Computed values

Crystal  Symmetry  Case  Theory  Remark  Shear stress component [GPa]
CeInLi2  P4/mmm  +4.5% shear strain between [001] and [100]  MS0  doubtful: the differences between the cells may be largely numerical noise or rounding  1.693
iron  Fm-3m  +2.4% shear strain between [001] and [110]  r2SCAN meta-GGA  doubtful  -0.785